DFT results

Formula; System; Functional; Remark; Lowest unoccupied level of the slab (after the step, with any gaseous product gone, relative to vacuum) [eV]
amorphous SiO₂ surface with 1.4 free OH/nm²; "etch step (*O)SiF3 + H2O(g) → *OH + SiF3(OH)(g) (H2O breaking the last Si-O back bond; once the site has reacted with 2 HF), Si site with initial Si-F bond lengths of 1.56, 1.57 and 1.58 Å and Si-O of 1.59 Å, cleavage of the 1.59 Å bond, 1.45 nm² surface cell"; HSE06-D3(BJ)//r2SCAN+rVV10; "one patch of a glass that a learned potential made; one site of one small amorphous model; the surface is metastable, as it has a lower form"; -1.64